DFT results

F-43m 3C-SiC with 1.56% Sn occupancy of the C site (7.6×10²⁰ cm⁻³), periodic dopants in charge state q = 0, undoped lattice parameters from r2SCAN, w/o SOC
functional: TASK on r2SCAN geometries
remark: not checked against measurements
shift on doping of the lowest level into which the valence band edge splits: -0.138 eV
spectral weight of the lowest level into which the valence band edge splits: 83 %
shift on doping of the second-lowest level into which the valence band edge splits: 1.108 eV
spectral weight of the second-lowest level into which the valence band edge splits: 14 %